crystal	symmetry	system	lab value	functional	K0 [GPa]
ScGaAl2O6	R3	R3 order with 50% unlike pairs	-	SevenNet-l3i5 (machine-learned potential)	201
Ag	Fm-3m	-	bulk modulus 103.6 GPa	r²SCAN	103